Calculated properties

compound, method, remark, Hirshfeld charge on Ir in the product [e]
gas-phase oxidative addition Ir(MeCp) + SiHCl3 → IrH(SiCl3)(MeCp), ωB97X-D3(BJ), an atom bridges the metal and another atom in the product, 0.00
vapor-phase oxidative addition (OA) step Ir(CH2CHCH2)(CO)2 + H2O → IrH(CH2CHCH2)(OH)(CO)2, ωB97X-D3(BJ), -, 0.19